[DFT-PBE] MnFe3B4 [Pm], +2% biaxial strain in the (001) plane: density of states within about 0.2 eV of the Fermi level = 0.614 states/eV per atom, spin polarisation near the Fermi level = -67.27 %, largest spin moment on one atom = 1.674 μB
[DFT-PBEsol] CuPt-ordered InAs0.5Sb0.5, -0.8% biaxial strain in the (11-20) plane (remark: doubtful): density of states within about 0.2 eV of the Fermi level = 0.034 states/eV per atom